DFT results

PBE gives GeSnO3 (No. 38) an E_f of -1.23 eV atom⁻¹. r²SCAN gives Lu2TaNbO8 (C2) (remark: doubtful: it includes the strain energy of another functional's geometry) an E_f of -3.53 eV atom⁻¹. optB88-vdW predicts that CoAgCu6 (No. 123) (remark: doubtful: it includes the strain energy of another functional's geometry) has an E_f of 0.12 eV atom⁻¹. r²SCAN predicts that ordered ZnS0.5Se0.5 (No. 8) has an E_f of -0.90 eV atom⁻¹.